DFT results

Compound, Symmetry, Method, Remark, Alloy formation enthalpy from the P21/m parent compounds InSbS2Se and InSbTe2Se [meV/atom]
In2Sb2TeS3Se2, Pm, SCAN+rVV10, doubtful: the cell and its end members may not have kept one structure, 38.32
In2Sb2Te3SSe2, Pm, r2SCAN+D3(BJ), doubtful: the cell and its end members may not have kept one structure, 27.86